Computed values

Compound & Symmetry & Case & Method & Result & lab value \\
\hline
Ca$_2$AlTiSi$_2$O$_9$F & P1, No. 1 & - & r2SCAN & mass density 3.47 g/cm^3; formation energy with respect to competing phases -2 meV atom⁻¹; atomisation energy per atom 6.40 eV atom⁻¹ & - \\
BiMg$_2$O$_4$ & Fd-3m, No. 227 & no spin & r2SCAN & mass density 6.20 g/cm^3; atomisation energy per atom 4.55 eV atom⁻¹; D(E$_F$) 0.359 per eV per atom & - \\
rock-salt VC & Fm-3m & - & r2SCAN & mass density 5.87 g/cm^3; formation energy with respect to competing phases 73 meV atom⁻¹; atomisation energy per atom 6.67 eV atom⁻¹; D(E$_F$) 0.54 per eV per atom & density = 5.77 g/cm³ (face-centred cubic), cohesive energy = 6.93 eV per atom (NaCl type) \\
cryolite-type Na$_3$CrF$_6$ & - & - & r²SCAN+rVV10 & mass density 3.28 g/cm^3; formation energy with respect to competing phases -41 meV atom⁻¹; atomisation energy per atom 4.37 eV atom⁻¹ & - \\
CuBi$_3$ & R-3m, No. 166 & - & r²SCAN+rVV10 & mass density 10.61 g/cm^3; formation energy with respect to competing phases 179 meV atom⁻¹; atomisation energy per atom 2.76 eV atom⁻¹; D(E$_F$) 0.48 per eV per atom & - \\
Zr2B & R-3m & - & r2SCAN & mass density 6.28 g/cm^3; formation energy with respect to competing phases 32 meV atom⁻¹; atomisation energy per atom 6.36 eV atom⁻¹; D(E$_F$) 0.53 per eV per atom & - \\
Ta$_3$Au$_2$N & P4$_1$32, No. 213 & - & r2SCAN & mass density 17.68 g/cm^3; formation energy with respect to competing phases 29 meV atom⁻¹; atomisation energy per atom 6.45 eV atom⁻¹; D(E$_F$) 0.70 per eV per atom & - \\
Fe4Ni15Si & P4/mmm & - & r2SCAN & mass density 8.73 g/cm^3; formation energy with respect to competing phases 9 meV atom⁻¹; atomisation energy per atom 4.84 eV atom⁻¹; D(E$_F$) 0.62 per eV per atom & - \\